Computed values

Within LDA + Kubo-Greenwood on PBEsol geometries, aluminum atoms randomly occupying lutetium lattice sites in LuAl3 (Pm-3m, no. 221) (Lu-site fraction 23%, overall site fraction 5.8/100, no phonons, direction-averaged) (remark: not checked against measurements) is found to have a residual electrical resistivity of 44.3 uOhm cm and a ratio of residual resistivity ρ_0 to defect content of 7.7 μΩ cm per % of sites.

Within LDA + Kubo-Greenwood on PBEsol geometries, hydrogen atoms inserted at random interstitial positions in Ti (titanium) (P63/mmc, no. 194) (N_defects/N_sites = 6.2/100, static ions, directional average) (remark: not checked against measurements; the extrapolation to zero broadening is over 20% unsure; may be somewhat high, as the method gives the perfect crystal a resistivity too) is found to have a residual electrical resistivity of 32.4 uOhm cm and a ratio of residual resistivity ρ_0 to defect content of 5.2 μΩ cm per % of sites.

Randomly placed Si atoms on Rh sites in RhSi (Pnma) (3.0 per 100 lattice sites, or 6% of the Rh sites, atoms at rest, averaged over directions) was studied in r²SCAN + Kubo-Greenwood on PBEsol geometries (remark: not checked against measurements; may be somewhat high, as the method gives the perfect crystal a resistivity too; the host has few or slow carriers, so it may be off severalfold; a cell changed shape, which a film might not allow), where its residual electrical resistivity equals 121 uOhm cm and its ratio of residual resistivity ρ_0 to defect content equals 40 μΩ cm per % of sites.

Within PBEsol + Kubo-Greenwood, silicon atoms randomly occupying platinum lattice sites in Pt2Si (diplatinum silicide) (I4/mmm, no. 139) (Pt-site fraction 9%, overall site fraction 6.1/100, no phonons, direction-averaged) (remark: not checked against measurements; over 15% unsure, as the sampled cells differ; spin-orbit coupling, which is left out, would probably raise it; even the perfect host changes shape in PBEsol, so it may not keep this structure; many defects may have changed form on relaxing; a cell changed shape, which a film might not allow) is found to have a residual electrical resistivity of 70.3 uOhm cm and a ratio of residual resistivity ρ_0 to defect content of 12 μΩ cm per % of sites.

Randomly placed Ni vacancies in Ni3Si (Pm-3m) (5.8 per 100 lattice sites, or 8% of the Ni sites, atoms at rest, averaged over directions) was studied in LDA + Kubo-Greenwood on PBEsol geometries (remark: not checked against measurements; the extrapolation to zero broadening is over 20% unsure; may be somewhat high, as the method gives the perfect crystal a resistivity too; the host has few or slow carriers, so it may be off severalfold), where its residual electrical resistivity equals 194 uOhm cm and its ratio of residual resistivity ρ_0 to defect content equals 34 μΩ cm per % of sites.

Randomly placed Al atoms on Cu sites in CuAl (C2/m) (6.0 per 100 lattice sites, or 12% of the Cu sites, atoms at rest, averaged over directions) was studied in r²SCAN + Kubo-Greenwood on PBEsol geometries (remark: not checked against measurements; the extrapolation to zero broadening is over 20% unsure), where its residual electrical resistivity equals 16.5 uOhm cm and its ratio of residual resistivity ρ_0 to defect content equals 2.8 μΩ cm per % of sites.

Randomly placed C vacancies in TiC (Fm-3m) (5.8 per 100 lattice sites, or 12% of the C sites, atoms at rest, averaged over directions) was studied in r²SCAN + Kubo-Greenwood on PBEsol geometries (remark: not checked against measurements), where its residual electrical resistivity equals 208 uOhm cm and its ratio of residual resistivity ρ_0 to defect content equals 36 μΩ cm per % of sites.

Within PBEsol + Kubo-Greenwood, amorphous solid Al8Mo3 (melt-quenched, static structure) (remark: the same calculation in r2SCAN missed its lab check on glasses; a learned potential made the glass) is found to have a ρ_0 of 274 uOhm cm.